{"formula": "WMoS3Se", "case": "neutral sulfur-site vacancy (site 3 of 3) in a sheet, 36 atoms per supercell", "xc": "HSE", "thickness excluding van der Waals radii [Å]": 3.348, "mean outward relaxation of the nearest neighbours around the defect [Å]": -0.023, "largest atomic shift in the host crystal [Å]": 0.088}
{"formula": "Ta2Ni3Zn", "sg": "P6_3/mmc", "case": "tungsten-on-tantalum substitution, on 1 of 12 sublattice sites", "xc": "r²SCAN", "a-axis lattice constant [Å]": 4.841, "lattice parameter c [Å]": 7.676, "average bond length at the dopant site (16 nearest neighbors) [Å]": 2.825, "atomic volume change ΔΩ/Ω0 [%]": -0.433}